Computed values

We ran r²SCAN on a Zn atom (bonded to 4 O; 2.37 Å from the defect) at interstitial H (charge +1; as a hydroxyl; nearest metals Zn at 2.3 Å, Ga at 2.3 Å, Zn at 2.4 Å, Ga at 2.6 Å and Ga at 2.6 Å) in amorphous gallium-zinc oxide (1:1 Ga:Zn) (remark: not checked against measurements; a learned potential made the glass; without the cell's charged background, about 0.2 eV higher per unit of positive charge; with the core hole its sign may differ) and found that its initial-state Zn 1s core-level shift (CLS) from the mean Zn binding energy in the defect-free film is 0.21 eV and its initial-state Zn 1s core-level binding energy shift relative to the same atom in the defect-free structure is 0.05 eV. We ran r²SCAN on a Zn atom (bonded to 4 O; 3.43 Å from the defect) at an O vacancy (charge 0; the missing O was bonded to 1 Ga and 2 Zn; nearest metals Zn at 1.6 Å, Zn at 1.6 Å, Ga at 1.6 Å, Zn at 3.2 Å and Zn at 3.4 Å) in amorphous Ga-Zn oxide (Ga:Zn = 1:5) (remark: not checked against measurements; a learned potential made the glass; with the core hole its sign may differ) and found that its initial-state Zn 1s core-level shift (CLS) from the mean Zn binding energy in the defect-free film is -0.26 eV and its initial-state Zn 1s core-level binding energy shift relative to the same atom in the defect-free structure is 0.01 eV. When a Zn atom (bonded to 4 O; 3.65 Å from the defect) at an O vacancy with one H 4.0 Å away (charge -1; as H on metal; the missing O was bonded to 1 Ga and 2 Zn; the metals nearest to the vacant site are Zn at 1.4 Å, Zn at 1.7 Å, Ga at 2.1 Å, Ga at 3.1 Å and Zn at 3.2 Å) in amorphous gallium-zinc oxide (1:2 Ga:Zn) is calculated with r²SCAN (remark: not checked against measurements; a learned potential made the glass; metals trap two of the electrons, and in HSE06 such forms are almost never as stable as charge +1; without the cell's charged background, about 0.2 eV higher per unit of positive charge; with the core hole its sign may differ), the initial-state Zn 1s core-level shift (CLS) from the mean Zn binding energy in the defect-free film is -0.03 eV and the initial-state Zn 1s core-level binding energy shift relative to the same atom in the defect-free structure is 0.16 eV. When a Zn atom (bonded to 5 O; 2.41 Å from the defect) at interstitial H (charge +1; as a hydroxyl; nearest metals Zn at 2.4 Å, Ga at 2.7 Å, Zn at 2.8 Å, Ga at 2.8 Å and Zn at 2.9 Å) in low-density non-crystalline InGaZnO<sub>4</sub> (mass density 5.53 g/cm³) is calculated with r²SCAN (remark: not checked against measurements; a learned potential made the glass; without the cell's charged background, about 0.2 eV higher per unit of positive charge; with the core hole its sign may differ), the initial-state Zn 1s core-level shift (CLS) from the mean Zn binding energy in the defect-free film is -0.02 eV and the initial-state Zn 1s core-level binding energy shift relative to the same atom in the defect-free structure is 0.27 eV. We ran r²SCAN on a Zn atom (bonded to 4 O and 1 H; to 4 O without the defect; 2.03 Å from the defect) at interstitial H (charge -1; as H on metal; nearest metals Zn at 2.0 Å, In at 2.0 Å, Zn at 2.0 Å, Zn at 2.3 Å and Zn at 3.1 Å) in amorphous indium-zinc oxide (2:1 In:Zn) (remark: not checked against measurements; a learned potential made the glass; it may ionize in a larger cell; usually not the lowest form at this charge; without the cell's charged background, about 0.2 eV higher per unit of positive charge; with the core hole its sign may differ) and found that its initial-state Zn 1s core-level shift (CLS) from the mean Zn binding energy in the defect-free film is 0.09 eV and its initial-state Zn 1s core-level binding energy shift relative to the same atom in the defect-free structure is -0.05 eV. When a Zn atom (bonded to 4 O; 2.68 Å from the defect) at an O vacancy holding two H (charge 0; as two H on metals; the missing O was bonded to 4 Zn; nearest metals Zn at 1.9 Å, Zn at 1.9 Å, Zn at 2.3 Å, Zn at 2.4 Å and Zn at 3.1 Å) in amorphous indium-zinc oxide (1:5 In:Zn) is calculated with r²SCAN (remark: not checked against measurements; a learned potential made the glass; with the core hole its sign may differ), the initial-state Zn 1s core-level shift (CLS) from the mean Zn binding energy in the defect-free film is -0.07 eV and the initial-state Zn 1s core-level binding energy shift relative to the same atom in the defect-free structure is 0.19 eV. When a Zn atom (bonded to 4 O; 2.60 Å from the defect) at an O vacancy holding one H (charge -1; as H on metal; the missing O was bonded to 1 In, 1 Ga and 2 Zn; nearest metals Zn at 1.6 Å, Zn at 1.8 Å, Ga at 2.2 Å, In at 2.3 Å and Zn at 2.6 Å) in amorphous mixed oxide of indium, gallium and zinc in the atomic proportions 1:3:6 is calculated with r²SCAN (remark: not checked against measurements; a learned potential made the glass; it may ionize in a larger cell; metals trap two of the electrons, and in HSE06 such forms are almost never as stable as charge +1; without the cell's charged background, about 0.2 eV higher per unit of positive charge; with the core hole its sign may differ), the initial-state Zn 1s core-level shift (CLS) from the mean Zn binding energy in the defect-free film is 0.29 eV and the initial-state Zn 1s core-level binding energy shift relative to the same atom in the defect-free structure is -0.03 eV. When a Zn atom (bonded to 4 O; 3.19 Å from the defect) at interstitial H (charge -1; as H on metal; nearest metals Zn at 1.6 Å, Zn at 1.7 Å, Zn at 2.8 Å, Zn at 3.1 Å and Zn at 3.2 Å) in amorphous In-Zn oxide (In:Zn = 1:3) is calculated with r²SCAN (remark: not checked against measurements; a learned potential made the glass; usually not the lowest form at this charge; includes a lasting rearrangement of the glass; without the cell's charged background, about 0.2 eV higher per unit of positive charge; with the core hole its sign may differ), the initial-state Zn 1s core-level shift (CLS) from the mean Zn binding energy in the defect-free film is 0.16 eV and the initial-state Zn 1s core-level binding energy shift relative to the same atom in the defect-free structure is 0.33 eV. When a Zn atom (bonded to 4 O; 2.85 Å from the defect) at interstitial H (charge -1; as a hydroxyl; nearest metals Ga at 2.5 Å, Zn at 2.6 Å, Zn at 2.6 Å, Zn at 2.9 Å and Ga at 2.9 Å) in amorphous In-Ga-Zn oxide (In:Ga:Zn = 1:1:4) is calculated with r²SCAN (remark: not checked against measurements; a learned potential made the glass; it may ionize in a larger cell; metals trap two of the electrons, and in HSE06 such forms are almost never as stable as charge +1; without the cell's charged background, about 0.2 eV higher per unit of positive charge; with the core hole its sign may differ), the initial-state Zn 1s core-level shift (CLS) from the mean Zn binding energy in the defect-free film is -0.52 eV and the initial-state Zn 1s core-level binding energy shift relative to the same atom in the defect-free structure is -0.05 eV. When a Zn atom (neighbours O at 1.98, 2.00 and 2.01 Å; H at 1.63 Å; nearest metal Ga at 2.77 Å; 1.63 Å from the defect) at interstitial H (charge -1; as H on metal; nearest metals Zn at 1.6 Å, Ga at 1.8 Å, Ga at 2.9 Å, Zn at 3.1 Å and Zn at 3.2 Å) in amorphous gallium-zinc oxide (2:1 Ga:Zn) is calculated with r²SCAN (remark: not checked against measurements; a learned potential made the glass; usually not the lowest form at this charge; without the cell's charged background, about 0.2 eV higher per unit of positive charge; with the core hole its sign may differ), the initial-state Zn 1s core-level shift (CLS) from the mean Zn binding energy in the defect-free film is 0.27 eV and the initial-state Zn 1s core-level binding energy shift relative to the same atom in the defect-free structure is 0.51 eV. When a Zn atom (with a share of the trapped electrons; neighbours O at 1.94, 1.98 and 2.02 Å; nearest metal Zn at 2.42 Å; 2.9 Å from the defect) at an O vacancy holding one H (charge -1; as H on metal; the missing O was bonded to 3 In and 2 Zn; nearest metals In at 1.8 Å, Zn at 2.1 Å, In at 2.3 Å, In at 2.8 Å and Zn at 2.9 Å) in amorphous indium-zinc oxide (1:2 In:Zn) is calculated with r²SCAN (remark: not checked against measurements; a learned potential made the glass; it may ionize in a larger cell; metals trap two of the electrons, and in HSE06 such forms are almost never as stable as charge +1; without the cell's charged background, about 0.2 eV higher per unit of positive charge; with the core hole its sign may differ), the initial-state Zn 1s core-level shift (CLS) from the mean Zn binding energy in the defect-free film is 0.77 eV and the initial-state Zn 1s core-level binding energy shift relative to the same atom in the defect-free structure is 0.79 eV. When a Zn atom (bonded to 5 O; 3.32 Å from the defect) at interstitial H (charge -1; as H on metal; nearest metals Zn at 1.7 Å, In at 1.9 Å, Zn at 2.2 Å, Zn at 3.3 Å and Zn at 3.3 Å) in amorphous In-Ga-Zn oxide (In:Ga:Zn = 5:1:6) is calculated with r²SCAN (remark: not checked against measurements; a learned potential made the glass; usually not the lowest form at this charge; without the cell's charged background, about 0.2 eV higher per unit of positive charge; with the core hole its sign may differ), the initial-state Zn 1s core-level shift (CLS) from the mean Zn binding energy in the defect-free film is -0.09 eV and the initial-state Zn 1s core-level binding energy shift relative to the same atom in the defect-free structure is -0.17 eV. When a Zn atom (bonded to 4 O; 2.52 Å from the defect) at an O vacancy holding two H (charge +2; as one H on metal and a hydroxyl; the missing O was bonded to 1 In, 1 Ga and 2 Zn; nearest metals Zn at 2.0 Å, Zn at 2.0 Å, In at 2.2 Å, Ga at 2.4 Å and Zn at 3.4 Å) in amorphous mixed oxide of indium, gallium and zinc in the atomic proportions 1:1:2 is calculated with r²SCAN (remark: not checked against measurements; a learned potential made the glass; without the cell's charged background, about 0.2 eV higher per unit of positive charge; with the core hole its sign may differ), the initial-state Zn 1s core-level shift (CLS) from the mean Zn binding energy in the defect-free film is -0.14 eV and the initial-state Zn 1s core-level binding energy shift relative to the same atom in the defect-free structure is 0.44 eV. When a Zn atom (bonded to 4 O; 3.41 Å from the defect) at an O vacancy with one H 3.5 Å away (charge -1; as H on metal; the missing O was bonded to 1 In, 1 Ga and 1 Zn; the metals nearest to the vacant site are Zn at 1.7 Å, In at 1.9 Å, In at 2.4 Å, Zn at 3.3 Å and In at 3.4 Å) in amorphous mixed oxide of indium, gallium and zinc in the atomic proportions 2:1:2 is calculated with r²SCAN (remark: not checked against measurements; a learned potential made the glass; it may ionize in a larger cell; metals trap two of the electrons, and in HSE06 such forms are almost never as stable as charge +1; without the cell's charged background, about 0.2 eV higher per unit of positive charge; with the core hole its sign may differ), the initial-state Zn 1s core-level shift (CLS) from the mean Zn binding energy in the defect-free film is 0.43 eV and the initial-state Zn 1s core-level binding energy shift relative to the same atom in the defect-free structure is 0.25 eV. We ran r²SCAN on a Zn atom (with a share of the trapped electrons; neighbours O at 1.92, 1.93 and 1.98 Å; nearest metal Ga at 2.32 Å; 4.32 Å from the defect) at interstitial H (charge -1; as a hydroxyl; nearest metals In at 2.6 Å, Ga at 2.8 Å, In at 2.9 Å, Ga at 3.0 Å and In at 3.1 Å) in amorphous In-Ga-Zn oxide (In:Ga:Zn = 2:3:1) (remark: not checked against measurements; a learned potential made the glass; metals trap two of the electrons, and in HSE06 such forms are almost never as stable as charge +1; includes a lasting rearrangement of the glass; without the cell's charged background, about 0.2 eV higher per unit of positive charge; with the core hole its sign may differ) and found that its initial-state Zn 1s core-level shift (CLS) from the mean Zn binding energy in the defect-free film is -0.05 eV and its initial-state Zn 1s core-level binding energy shift relative to the same atom in the defect-free structure is -0.24 eV.